DFT results

Formula, Symmetry, Case, Functional, IP [eV]
monoclinic ordered In0.5Ga0.5P0.75As0.25, Cm, "(010) face, thickness t = 10.1 Å", r2SCAN meta-GGA, 5.4